We ran TM on the O(N) defect (site 2 of 3) in Hf4Zr2CN5 (C2/m) (1/15 substitution) and found that its near-Fermi-level density of states (DOS, window half-width ≈ 0.4 eV) is 0.287 states/eV per atom. We ran r2SCAN on Fe substituting for Ni in MnPd6Ni (P4/mmm) (1 in 4) and found that its near-Fermi-level density of states (DOS, window half-width ≈ 0.4 eV) is 0.839 states/eV per atom, its spin polarization near EF is -39.51 %, its cell spin magnetic moment is 31.03 μ_B and its maximum local spin moment is 4.261 μ_B. We ran r2SCAN on the Ge(Si) defect in LaZnSi (lanthanum zinc silicide) (P6_3/mmc) (1/12 substitution) and found that its near-Fermi-level density of states (DOS, window half-width ≈ 0.4 eV) is 0.561 states/eV per atom. We ran r2SCAN on the B(i)× defect in 312 MAX phase Hf3C2Sn (36-atom simulation cell) and found that its near-Fermi-level density of states (DOS, window half-width ≈ 0.4 eV) is 0.280 states/eV per atom. We ran r2SCAN+D3(BJ)-ATM on the Vac(Mo)× defect in Mo-Pt-Cu compound MoPt9Cu2 (P4/mmm) (48-atom simulation cell) and found that its near-Fermi-level density of states (DOS, window half-width ≈ 0.4 eV) is 0.904 states/eV per atom. We ran vdW-DF3-opt2 on a substitutional vanadium atom in face-centered cubic metallic rhodium (x_V = 3.7%) and found that its near-Fermi-level density of states (DOS, window half-width ≈ 0.4 eV) is 1.269 states/eV per atom. When V substituting for Zr in AlB2-type ZrB2 (P6/mmm) (1 in 8) is calculated with HSE06, the near-Fermi-level density of states (DOS, window half-width ≈ 0.4 eV) is 0.140 states/eV per atom. When the Sn(In) defect in Pd2InSb (palladium indium antimonide) (P-6m2) (1/8 substitution) is calculated with r2SCAN, the near-Fermi-level density of states (DOS, window half-width ≈ 0.4 eV) is 0.466 states/eV per atom. When Zr5V2C2N5 (P1) is calculated with HSE12, the near-Fermi-level density of states (DOS, window half-width ≈ 0.4 eV) is 0.239 states/eV per atom. When Hg substituting for Au (8-fold site) in Y2Au3Zn4Al (C222) (1 in 9) is calculated with SG4, the near-Fermi-level density of states (DOS, window half-width ≈ 0.4 eV) is 0.465 states/eV per atom. We ran LDA on TaSn2S3Se3 (P3m1) and found that its near-Fermi-level density of states (DOS, window half-width ≈ 0.4 eV) is 0.244 states/eV per atom. When the Fe(Ni) defect in Sc-Rh-Ni-Zn compound ScRhNiZn (F-43m) (1/8 substitution) is calculated with PBEsol, the near-Fermi-level density of states (DOS, window half-width ≈ 0.4 eV) is 0.452 states/eV per atom. When a neutral Bi-on-Ag antisite in Pd5Ag2Bi (C2/m) (32-atom cell) is calculated with HSE06, the near-Fermi-level density of states (DOS, window half-width ≈ 0.4 eV) is 0.307 states/eV per atom. We ran PBEsol on S substituting for Se in a sheet of Ta2BSe2 (1 in 14) and found that its near-Fermi-level density of states (DOS, window half-width ≈ 0.4 eV) is 0.353 states/eV per atom. We ran r2SCAN on the Al(In) defect (site 2 of 3) in Ba-Ag-Zn-In compound Ba2AgZn3In4 (C222) (1/12 substitution) and found that its near-Fermi-level density of states (DOS, window half-width ≈ 0.4 eV) is 0.501 states/eV per atom. We ran HSE06 on the Si(C) defect (site 1 of 4) in Ta5Ti2C7 (tantalum titanium carbide) (R-3m) (x_Si = 4.76%) and found that its near-Fermi-level density of states (DOS, window half-width ≈ 0.4 eV) is 0.241 states/eV per atom. We ran PBEsol on Mo3PtSeS3Te4 (R3m) and found that its near-Fermi-level density of states (DOS, window half-width ≈ 0.4 eV) is 0.361 states/eV per atom and its ΔE_mix vs. R3m Mo3PtS4Te4 and R3m Mo3PtSe4Te4 is 10.02 meV/atom. We ran r2SCAN on the As(Ge) defect (next to 2 Ge, 3 Mo, 3 Si and 2 W) in WMoSiGe3 (Amm2) (1/18 substitution) and found that its near-Fermi-level density of states (DOS, window half-width ≈ 0.4 eV) is 0.193 states/eV per atom. When the Ga(Fe) defect (site 1 of 6) in Fe-Co compound Fe11Co (P-6m2) (x_Ga = 9.09%) is calculated with PBEsol, the near-Fermi-level density of states (DOS, window half-width ≈ 0.4 eV) is 1.311 states/eV per atom, the spin polarization near EF is 1.37 % and the maximum local spin moment is 0.840 μ_B. When the In(Pd) defect in Pd-Au-Ag-Sn compound PdAu3Ag5Sn3 (P3m1) (1/4 substitution) is calculated with r2SCAN+SOC, the near-Fermi-level density of states (DOS, window half-width ≈ 0.4 eV) is 0.329 states/eV per atom. When the Vac(Sn)× defect (4-fold site) in Au4In3Sn2Sb (gold indium tin antimonide) (P3m1) (30-atom simulation cell) is calculated with PBEsol, the near-Fermi-level density of states (DOS, window half-width ≈ 0.4 eV) is 0.384 states/eV per atom. When the Lu-Cu-In compound LuCuIn (P31m) is calculated with LDA, the near-Fermi-level density of states (DOS, window half-width ≈ 0.4 eV) is 0.426 states/eV per atom. When Cu4SnGeTe6 (Cm) is calculated with PBEsol, the near-Fermi-level density of states (DOS, window half-width ≈ 0.4 eV) is 0.235 states/eV per atom and the ΔE_mix vs. Cm Cu2SnTe3 and Cm Cu2GeTe3 is 2.461 meV/atom. We ran HSE12 on the Ru(W)× defect (next to 4 Pt, 4 Ru and 4 W) in W-Ru-Pt compound W3Ru3Pt2 (Pmmm) (32-atom simulation cell) and found that its near-Fermi-level density of states (DOS, window half-width ≈ 0.4 eV) is 0.355 states/eV per atom. We ran HSE06 on the Ta-W-Mo compound Ta3WMo8 (P1) and found that its near-Fermi-level density of states (DOS, window half-width ≈ 0.4 eV) is 0.371 states/eV per atom. We ran LDA on a neutral Co vacancy in ZrCo2Zn (P4/mmm) (32-atom cell) and found that its near-Fermi-level density of states (DOS, window half-width ≈ 0.4 eV) is 0.480 states/eV per atom. When the Te(Ca)× defect in CaAg2TeSe4 (Imma) (32-atom simulation cell) is calculated with HSE03, the near-Fermi-level density of states (DOS, window half-width ≈ 0.4 eV) is 0.212 states/eV per atom. When NbRh3In2 (P4/mmm) is calculated with LDA, the near-Fermi-level density of states (DOS, window half-width ≈ 0.4 eV) is 0.566 states/eV per atom. We ran MS-B86bl on the B(N) defect (site 7 of 7) in HfZr2Ti4N7 (hafnium zirconium titanium nitride) (R3m) (x_B = 14.3%) and found that its near-Fermi-level density of states (DOS, window half-width ≈ 0.4 eV) is 0.364 states/eV per atom. We ran SG4 on the Vac(W)× defect in NbWS4 (niobium tungsten sulfide) (P1) (36-atom simulation cell) and found that its near-Fermi-level density of states (DOS, window half-width ≈ 0.4 eV) is 0.524 states/eV per atom. We ran PBEsol on the Ta(Ti) defect in Ti-Au compound TiAu2 (I4/mmm) (1/9 substitution) and found that its near-Fermi-level density of states (DOS, window half-width ≈ 0.4 eV) is 0.698 states/eV per atom, its spin polarization near EF is 17.22 %, its cell spin magnetic moment is 2.43 μ_B and its maximum local spin moment is 0.329 μ_B. We ran r2SCAN+D3(BJ) on W2MoVS8 (tungsten molybdenum vanadium sulfide) (Imm2) (remark: doubtful) and found that its near-Fermi-level density of states (DOS, window half-width ≈ 0.4 eV) is 0.253 states/eV per atom.